Simulation summary

W3N2 (space group R-3m) was studied in PBEsol, where its formation energy from the elements equals -0.36 eV/atom.
Within r²SCAN, Ta2TiNb3 (space group R-3m) (on the lattice of Ta2Nb3V) is found to have a D(E) averaged from about 0.2 eV below to about 0.2 eV above EF of 1.192 states/eV per atom.
In4AlAs4Sb (space group R3m) was studied in PET-MAD-S 1.6+D3(BJ) (machine-learned potential), where its shear modulus (VRH average) equals 24.14 GPa, its Young's modulus E in the Hill approximation equals 63.33 GPa, its C11 equals 94.37 GPa, its C12 equals 39.94 GPa, its C13 equals 33.62 GPa and its C33 equals 101.0 GPa.
SrPdPt2O6 (space group Cmmm) (+1.5% biaxial strain in the (100) plane) was studied in PBEsol (remark: without LO-TO splitting), where its highest phonon wavenumber at q = 0 (without LO–TO splitting) equals 659 cm⁻¹.
Mg2CdZnO4 (space group R3m) was studied in PBEsol, where its softest optical mode frequency at q = 0 (negative if unstable) equals 95.78 cm⁻¹, its average lattice thermal conductivity at 300 K equals 5.303 W/m-K, its lattice thermal conductivity perpendicular to the c axis at 300 K equals 6.369 W/m-K and its Tr(κL)/3 at 300 K with zero isotopic mass variance equals 5.386 W/m-K.
Cd3N2 (space group P-3m1) (on the lattice of Ca3N2) was studied in HSE06, where its calculated VBM–CBM gap equals 0.00 eV.
Within HSE06, SrZnSn3 (space group I4mm) is found to have a D(E) averaged from about 0.2 eV below to about 0.2 eV above EF of 0.315 states/eV per atom.
Within HSE06, Sc3N2 (space group R-3m) is found to have a formation energy from the elements of -1.65 eV/atom.
Within HSE06, BaAuCd3 (space group I4mm) is found to have a volume of 27.7 Å3/atom.
Within HISS, CdMgSSe (space group P3m1) is found to have a calculated VBM–CBM gap of 2.72 eV.
In4AlAs3Sb2 (space group Cm) was studied in PET-OMat-S (machine-learned potential), where its volume equals 30.8 Å3/atom.
MgZnSe2 (space group P-4m2) (+0.75% shear strain between [100] and [001]) was studied in HSE06, where its calculated VBM–CBM gap equals 2.90 eV.
Within MACE-MPA-0 (machine-learned potential), TlAsS2 (space group R3m) is found to have a softest optical mode frequency at q = 0 (negative if unstable) of -55.77 cm⁻¹.
Within r²SCAN, CaMg2H6 (space group P4/mmm) (+0.8% biaxial strain in the (110) plane) is found to have a relative change in the (110) interplanar spacing of -0.414 %.
CsSnSbBr6 (space group P312) was studied in PBEsol (remark: without LO-TO splitting), where its highest phonon wavenumber at q = 0 (without LO–TO splitting) equals 172 cm⁻¹.
Hf2RuCu (space group Fm-3m) (-1.6% uniaxial strain along [110]) was studied in r²SCAN+SOC, where its D(E) averaged from about 0.2 eV below to about 0.2 eV above EF equals 0.646 states/eV per atom, its mean Fermi velocity ⟨vF⟩ equals 3.669 10⁵ m/s, its strain energy equals 1.981 meV/atom and its uniaxial stress (tension positive) equals -2.408 GPa.
YZnNiGe2 (space group I-4m2) was studied in PBEsol, where its formation energy from the elements equals -0.62 eV/atom.
Within rigid-ion Morse (force field), LN-type ZnTiO3 (+1.5% biaxial strain in the (0001) plane) is found to have a volume of 10.3 Å3/atom.
Within PBEsol, ZrNiCuSi2 (space group I-4m2) is found to have a D(E) averaged from about 0.2 eV below to about 0.2 eV above EF of 0.276 states/eV per atom, a shear modulus (VRH average) of 92.03 GPa, a Young's modulus E in the Hill approximation of 234.8 GPa, a C11 of 267.0 GPa, a C12 of 112.0 GPa and a C13 of 131.1 GPa.
Within SevenNet-l3i5 (machine-learned potential), SrGaTaS5 (space group C2/c) is found to have a formation energy from the elements of -1.11 eV/atom.
Ir2Cu2Ag (space group C2/m) was studied in HSE06, where its volume equals 14.0 Å3/atom.
Within HISS, TaP (space group Pnma) is found to have a volume of 15.8 Å3/atom.
Cs2ZnCl5 (space group P4/mmm) was studied in HSE06, where its highest Gamma-point phonon wavenumber of the calculated cell equals 241.3 cm⁻¹.
Within PBEsol, La2Au3Zn (space group Pmm2) is found to have a bulk modulus of 81 GPa.